Simulation summary

Task: estimate the r2SCAN result for Mg4SSe2Te (Ama2).
Answer: photon energy at which the absorption coefficient reaches 10 μm⁻¹ 4.364 eV, reflectance at 589 nm 14.89 %, RI at 589 nm 2.256, k at 589 nm 0.000, RI at 193 nm 2.194 and k at 193 nm 1.606

In experiments on unstrained Al4 C1 O4 (orthorhombic), the refractive index is 2.01 (at 589 nm, greatest principal value).
Task: estimate the LAK result for Al4 C1 O4 (Cmc2₁, No. 36) (+4.5% [010]/[100] shear strain).
Answer: photon energy at which the absorption coefficient reaches 10 μm⁻¹ 5.765 eV, reflectance at 589 nm 7.885 %, RI at 589 nm 1.781, k at 589 nm 0.000, RI at 193 nm 2.217 and k at 193 nm 0.302

Task: estimate the PBEsol result for chalcopyrite MgGeP₂.
Answer: photon energy at which the absorption coefficient reaches 10 μm⁻¹ 2.133 eV, reflectance at 589 nm 40.44 %, RI at 589 nm 4.463, k at 589 nm 0.360, RI at 193 nm 1.521 and k at 193 nm 2.555

Task: estimate the HSE06 result for B1 Mg3 N3 (P4/mmm, No. 123) ((001) biaxial strain, ε = -1%).
Answer: photon energy at which the absorption coefficient reaches 10 μm⁻¹ 4.648 eV, reflectance at 589 nm 12.57 %, RI at 589 nm 2.097, k at 589 nm 0.053, RI at 193 nm 2.248 and k at 193 nm 0.496

Task: estimate the QSGW result for As2 Cs1 Mg3 P1 Zn1 (Pmm2, No. 25).
Answer: photon energy at which the absorption coefficient reaches 10 μm⁻¹ 3.246 eV, reflectance at 589 nm 23.36 %, RI at 589 nm 2.871, k at 589 nm 0.002, RI at 193 nm 1.562 and k at 193 nm 2.362

In the lab, unstrained SrTiO3 (cubic, Pm-3m) shows a refractive index of 2.38 (at 656.3 nm).
Task: estimate the OFR2 result for cubic SrTiO3 (Pm-3m) (+3% shear strain between [001] and [110]).
Answer: photon energy at which the absorption coefficient reaches 10 μm⁻¹ 2.742 eV, reflectance at 589 nm 22.00 %, RI at 589 nm 2.767, k at 589 nm 0.003, RI at 193 nm 1.829 and k at 193 nm 0.740

Task: estimate the PBEsol result for NaBi2S3F (P21/m).
Answer: photon energy at which the absorption coefficient reaches 10 μm⁻¹ 2.201 eV, reflectance at 589 nm 37.66 %, RI at 589 nm 4.147, k at 589 nm 0.347, RI at 193 nm 1.025 and k at 193 nm 1.634

Task: estimate the LAK result for Be1 Mn1 S2 (I4̄2d, No. 122) (external pressure of 4.5 GPa).
Answer: photon energy at which the absorption coefficient reaches 10 μm⁻¹ 3.357 eV, reflectance at 589 nm 17.94 %, RI at 589 nm 2.470, k at 589 nm 0.000, RI at 193 nm 2.460 and k at 193 nm 1.249

Task: estimate the TASK result for O3 Te1 (P6₃22, No. 182).
Answer: photon energy at which the absorption coefficient reaches 10 μm⁻¹ 3.744 eV, reflectance at 589 nm 13.22 %, RI at 589 nm 2.128, k at 589 nm 0.158, RI at 193 nm 2.057 and k at 193 nm 0.423

Task: estimate the HSE06+D3(BJ) result for Al1 Ga3 S1 Se3 (P3m1, No. 156).
Answer: photon energy at which the absorption coefficient reaches 10 μm⁻¹ 3.620 eV, reflectance at 589 nm 21.66 %, RI at 589 nm 2.741, k at 589 nm 0.001, RI at 193 nm 2.417 and k at 193 nm 2.349

Q: What does LAK give for Mo1 O12 W3 (I4mm, No. 107)?
A: The photon energy at which the absorption coefficient reaches 10 μm⁻¹ is 2.155 eV, the reflectance at 589 nm is 23.67 %, the RI at 589 nm is 2.809, the RI at 193 nm is 1.515 and the k at 193 nm is 0.931.

Q: What does r2SCAN give for Zn4PbGeO8 (C2/m)?
A: The photon energy at which the absorption coefficient reaches 10 μm⁻¹ is 3.103 eV, the reflectance at 589 nm is 15.67 %, the RI at 589 nm is 2.299, the k at 589 nm is 0.142, the RI at 193 nm is 2.077 and the k at 193 nm is 0.619.

As measured, unstrained ZnS (sphalerite, F-43m) has a refractive index of 2.368 (visible).
Task: estimate the evGW@r2SCAN result for 4H-ZnS (P6₃mc, No. 186) ((112̄0) biaxial strain, ε = +0.5%).
Answer: photon energy at which the absorption coefficient reaches 10 μm⁻¹ 5.145 eV, reflectance at 589 nm 15.12 %, RI at 589 nm 2.272, k at 589 nm 0.000, RI at 193 nm 3.146 and k at 193 nm 0.901

As measured, Cu2ZnSnS4 (I-4) at ambient pressure has a refractive index of 2.715 (at 400 nm, 300 K, spectroscopic ellipsometry).
Task: estimate the M08-HX result for wurtzite-stannite Cu₂ZnSnS₄ (external pressure of 4 GPa).
Answer: photon energy at which the absorption coefficient reaches 10 μm⁻¹ 4.743 eV, reflectance at 589 nm 15.50 %, RI at 589 nm 2.299, k at 589 nm 0.000, RI at 193 nm 2.771 and k at 193 nm 0.594

Q: What does HSE06 give for Bi2 Ge2 S5 (P3̄m1, No. 164) ((0001) biaxial strain, ε = -1.2%)?
A: The photon energy at which the absorption coefficient reaches 10 μm⁻¹ is 1.729 eV, the reflectance at 589 nm is 51.37 %, the RI at 589 nm is 5.753, the k at 589 nm is 1.309, the RI at 193 nm is 0.819 and the k at 193 nm is 2.028.

Task: estimate the BEEF-vdW result for Ag3HfF7 (R3m).
Answer: photon energy at which the absorption coefficient reaches 10 μm⁻¹ 3.219 eV, reflectance at 589 nm 9.493 %, RI at 589 nm 1.887, k at 589 nm 0.075, RI at 193 nm 1.808 and k at 193 nm 0.412

Q: What does SCAN+rVV10 give for K1 O8 P3 (C2/m, No. 12)?
A: The photon energy at which the absorption coefficient reaches 10 μm⁻¹ is 7.619 eV, the reflectance at 589 nm is 5.892 %, the RI at 589 nm is 1.641, the k at 589 nm is 0.000, the RI at 193 nm is 1.866 and the k at 193 nm is 0.036.

Task: estimate the revPBE0 result for Tl6WO12 (R-3).
Answer: photon energy at which the absorption coefficient reaches 10 μm⁻¹ 3.392 eV, reflectance at 589 nm 18.09 %, RI at 589 nm 2.480, k at 589 nm 0.002, RI at 193 nm 1.918 and k at 193 nm 1.307

Q: What does LAK give for Pb2 S3 Se1 (Pmc2₁, No. 26)?
A: The photon energy at which the absorption coefficient reaches 10 μm⁻¹ is 1.904 eV, the reflectance at 589 nm is 33.28 %, the RI at 589 nm is 3.602, the k at 589 nm is 0.645, the RI at 193 nm is 1.439 and the k at 193 nm is 1.965.

Task: estimate the SCAN result for WTeO6 (P-3).
Answer: photon energy at which the absorption coefficient reaches 10 μm⁻¹ 2.872 eV, reflectance at 589 nm 21.74 %, RI at 589 nm 2.747, k at 589 nm 0.002, RI at 193 nm 1.254 and k at 193 nm 0.941

Q: What does LAK give for ZrSe3 (P21/m)?
A: The photon energy at which the absorption coefficient reaches 10 μm⁻¹ is 1.891 eV, the reflectance at 589 nm is 30.90 %, the RI at 589 nm is 3.404, the k at 589 nm is 0.557, the RI at 193 nm is 1.756 and the k at 193 nm is 2.139.

Q: What does r2SCAN+rVV10 give for Cd2 Mg1 O5 Zn2 (I4̄m2, No. 119)?
A: The photon energy at which the absorption coefficient reaches 10 μm⁻¹ is 2.543 eV, the reflectance at 589 nm is 13.15 %, the RI at 589 nm is 2.052, the k at 589 nm is 0.370, the RI at 193 nm is 1.912 and the k at 193 nm is 0.568.

Q: What does PBEsol give for Ag1 Se8 Y5 (I4̄, No. 82) (+1.12% [001]/[100] shear strain)?
A: The photon energy at which the absorption coefficient reaches 10 μm⁻¹ is 1.990 eV, the reflectance at 589 nm is 39.60 %, the RI at 589 nm is 4.296, the k at 589 nm is 0.635, the RI at 193 nm is 1.778 and the k at 193 nm is 2.253.

Task: estimate the MS0 result for K2NiF4-type Ca₂GeO₄ (I4/mmm, No. 139).
Answer: photon energy at which the absorption coefficient reaches 10 μm⁻¹ 5.191 eV, reflectance at 589 nm 10.18 %, RI at 589 nm 1.937, k at 589 nm 0.000, RI at 193 nm 2.455 and k at 193 nm 0.381